Calculated properties

compound; space group; case; theory; remark; mean nearest-neighbour distance [Å]; slab thickness between the outermost nuclei [Å]; closest atom–atom distance [Å]
Mn3Pd7(100); No. 12; 20.3 Å thin film; DFT (PBEsol); not the ground state; 2.640; 18.81; 2.580